Simulation summary

At the TASK level, a neutral Ru interstitial in Ca2RuIr3Si4 (P-4m2) (40-atom cell) shows an electronic density of states near the Fermi level (within about 0.4 eV) of 0.350 states/eV per atom.
At the MACE-MPA-0 (machine-learned potential) level, ZrAuGa (F-43m) shows a volume per atom of 21.0 A^3/atom.
According to HSE06, a (010)-oriented MgPb3S3Se surface (Cm) (4.1 Å thick film) has a valence band maximum below the vacuum level of 5.43 eV.
According to r2SCAN+rVV10, the (100) surface of WMoC2 (Imm2) (7.2 Å film) has a WF of 4.58 eV.
At the optPBE-vdW level, a (10-10)-oriented Co5Pd surface (P-3m1) (8.8 Å thick film) shows a WF of 4.81 eV.
At the HSE12 level, RbBa2TaO5 (Immm) shows a calculated band gap of 5.25 eV.
At the r2SCAN+rVV10 level, a 2D slab of Sc2CF2 (P-3m1) (number of layers: 1) shows a valence band maximum below the vacuum level of 5.16 eV.
At the MS0 level, a neutral vacant silicon site (site 2 of 12) in SnGe3Si12 (P1) (supercell of 48 atoms) (remark: doubtful: the moment doesn't fit the electron count, so bands are partly filled on this k-mesh) shows a cell spin magnetic moment of 1.111 Bohr magnetons and a maximum local spin moment of 0.072 Bohr magnetons.